Computed values

formula & symmetry & functional & result \\
\hline
orthorhombic CsGdMgSe₃ & Cmcm & r2SCAN+rVV10 & mean energy of the filled selenium 4p states measured from the valence band edge -1.44 eV \\
monoclinic Ga₂Te₂S & Cc & r2SCAN+rVV10 & mean energy of the filled tellurium 5p states measured from the valence band edge -2.35 eV; number of 3p electrons per sulfur atom in filled states 4.6; mean energy of the filled sulfur 3p states measured from the valence band edge -2.29 eV \\
Na4Sc3UTe8 & R-3m & r2SCAN+rVV10 & mean energy of the filled tellurium 5s states measured from the valence band edge -11.40 eV; number of 5p electrons per tellurium atom in filled states 4.8; mean energy of the filled tellurium 5p states measured from the valence band edge -3.00 eV \\
CaAgUSe4 & Imma & r2SCAN+rVV10 & mean energy of the filled selenium 4p states measured from the valence band edge -1.67 eV \\
monoclinic KPaBr₅ & C2/c & r2SCAN+rVV10 & mean energy of the filled bromine 4p states measured from the valence band edge -3.31 eV \\
Ca2CuUS5 & Cmc21 & r²SCAN & mean energy of the filled sulfur 3p states measured from the valence band edge -2.71 eV \\
rhombohedral Tl₂SrTe₂ & R3̄m & r2SCAN+rVV10 & mean energy of the filled tellurium 5p states measured from the valence band edge -2.12 eV \\
tetragonal Rb₂USe₂Br₂ & I4/mmm & r2SCAN+rVV10 & mean energy of the filled selenium 4p states measured from the valence band edge -2.15 eV; number of 4p electrons per bromine atom in filled states 5.5; mean energy of the filled bromine 4p states measured from the valence band edge -3.13 eV \\
monoclinic LaMgAuTe₃ & P2₁/m & r2SCAN+rVV10 & mean energy of the filled tellurium 5s states measured from the valence band edge -11.15 eV; number of 5p electrons per tellurium atom in filled states 4.7; mean energy of the filled tellurium 5p states measured from the valence band edge -2.59 eV \\
trigonal KPbBiBr₆ & P3̄1c & r2SCAN+rVV10 & mean energy of the filled bismuth 6s states measured from the valence band edge -9.29 eV; number of 6p electrons per bismuth atom in filled states 2.0; number of 4p electrons per bromine atom in filled states 5.4; mean energy of the filled bromine 4p states measured from the valence band edge -1.40 eV \\
AcHCl2 & P21/m & r²SCAN & mean energy of the filled chlorine 3p states measured from the valence band edge -2.13 eV \\
monoclinic TlTiVCl₆ & C2/c & r2SCAN+U+rVV10 & mean energy of the filled vanadium 3d states measured from the valence band edge -0.90 eV; number of 3p electrons per chlorine atom in filled states 5.5; mean energy of the filled chlorine 3p states measured from the valence band edge -3.73 eV \\
monoclinic RbBaTaS₄ & P2₁/m & r2SCAN+rVV10 & mean energy of the filled sulfur 3p states measured from the valence band edge -1.51 eV \\
cubic KEuHgBi & F4̄3m & r2SCAN+rVV10 & mean energy of the filled mercury 5d states measured from the valence band edge -7.60 eV; number of 6s electrons per bismuth atom in filled states 1.7; mean energy of the filled bismuth 6s states measured from the valence band edge -10.31 eV; number of 6p electrons per bismuth atom in filled states 4.1; mean energy of the filled bismuth 6p states measured from the valence band edge -1.58 eV \\
orthorhombic NaCuPuS₃ & Cmcm & r²SCAN & mean energy of the filled sulfur 3p states measured from the valence band edge -2.89 eV \\
triclinic CoGaBrCl₄ & P1̄ & r2SCAN+U+rVV10 & mean energy of the filled bromine 4p states measured from the valence band edge -1.71 eV; number of 3p electrons per chlorine atom in filled states 5.4; mean energy of the filled chlorine 3p states measured from the valence band edge -2.25 eV \\
Cs3Tl3PbI8 & R-3m & r2SCAN+rVV10 & mean energy of the filled lead 6s states measured from the valence band edge -6.68 eV; number of 6p electrons per lead atom in filled states 1.6; number of 5p electrons per iodine atom in filled states 5.5; mean energy of the filled iodine 5p states measured from the valence band edge -1.08 eV \\
trigonal Ge₃Te₂Se & P3m1 & r2SCAN+rVV10 & mean energy of the filled tellurium 5p states measured from the valence band edge -3.31 eV; number of 4p electrons per selenium atom in filled states 4.3; mean energy of the filled selenium 4p states measured from the valence band edge -3.54 eV \\
CsTlGa2Br8 & R-3 & r2SCAN+rVV10 & mean energy of the filled gallium 4s states measured from the valence band edge -7.11 eV; number of 4p electrons per gallium atom in filled states 1.6; number of 4p electrons per bromine atom in filled states 5.3; mean energy of the filled bromine 4p states measured from the valence band edge -1.45 eV \\
monoclinic K₂SrPaSe₄ & P2/m & r2SCAN+rVV10 & mean energy of the filled selenium 4p states measured from the valence band edge -2.69 eV \\
monoclinic Al₃AsSe₃ & Cm & r2SCAN+rVV10 & mean energy of the filled selenium 4p states measured from the valence band edge -3.16 eV \\
monoclinic Ba₂SnSbAs & P2₁/m & r2SCAN+rVV10 & mean energy of the filled antimony 5s states measured from the valence band edge -9.08 eV; number of 5p electrons per antimony atom in filled states 4.1; mean energy of the filled antimony 5p states measured from the valence band edge -2.12 eV; number of 4s electrons per arsenic atom in filled states 1.8; mean energy of the filled arsenic 4s states measured from the valence band edge -10.00 eV; number of 4p electrons per arsenic atom in filled states 4.6 \\
orthorhombic Sr₃InAs₃ & Cmce & r2SCAN+rVV10 & mean energy of the filled arsenic 4p states measured from the valence band edge -1.43 eV \\
monoclinic PbCdInBr₅ & C2/c & r2SCAN+rVV10 & mean energy of the filled indium 5s states measured from the valence band edge -1.99 eV; number of 5p electrons per indium atom in filled states 0.8; number of 4p electrons per bromine atom in filled states 5.5; mean energy of the filled bromine 4p states measured from the valence band edge -1.94 eV \\
orthorhombic BaCe₂ZnP₄ & Cmcm & r2SCAN+rVV10 & mean energy of the filled zinc 3d states measured from the valence band edge -6.74 eV; number of 3p electrons per phosphorus atom in filled states 4.0; mean energy of the filled phosphorus 3p states measured from the valence band edge -1.47 eV \\
orthorhombic SrYAuTe₃ & Cmcm & r2SCAN+rVV10 & mean energy of the filled tellurium 5p states measured from the valence band edge -2.77 eV \\
KInGa2I4 & P2/m & r2SCAN+rVV10 & mean energy of the filled gallium 4s states measured from the valence band edge -4.15 eV; number of 4p electrons per gallium atom in filled states 1.1; number of 5p electrons per iodine atom in filled states 5.3; mean energy of the filled iodine 5p states measured from the valence band edge -2.71 eV \\
tetragonal LiTlMnBr₄ & I4̄ & r2SCAN+U+rVV10 & mean energy of the filled bromine 4p states measured from the valence band edge -1.93 eV \\
trigonal CeFeBr₆ & P3̄1m & r2SCAN+U+rVV10 & mean energy of the filled bromine 4p states measured from the valence band edge -1.49 eV \\
orthorhombic CsTmZnS₃ & Cmcm & r2SCAN+rVV10 & mean energy of the filled sulfur 3p states measured from the valence band edge -1.77 eV \\
orthorhombic NaPdUSe₃ & Cmcm & r²SCAN & mean energy of the filled selenium 4p states measured from the valence band edge -2.99 eV \\
monoclinic BaPb₂CdBr₈ & P2/m & r2SCAN+rVV10 & mean energy of the filled cadmium 4d states measured from the valence band edge -7.53 eV; number of 4p electrons per bromine atom in filled states 5.6; mean energy of the filled bromine 4p states measured from the valence band edge -1.63 eV \\